First-principles data

Task: estimate the HSE06 on r2SCAN+rVV10 geometries result for single-layer SnSe<sub>2</sub> stacked on polar single-layer In<sub>2</sub>Te<sub>3</sub> with the α-In<sub>2</sub>Se<sub>3</sub> structure (commensurate 2×2/√3×√3 heterobilayer, twist angle 30°, strain applied to the polar layer, whose dipole points at SnSe<sub>2</sub> on its 4-fold coordinated face) (remark: not checked against measurements; rough, as the gap is nearly or fully closed).
Answer: ΔE<sub>v</sub> (SnSe<sub>2</sub> edge minus polar-layer edge) -1.373 eV, vacuum-aligned VBM of SnSe<sub>2</sub> (vacuum taken below the polar layer) -7.470 eV and SnSe<sub>2</sub> CB edge vs. vacuum below the polar layer -6.045 eV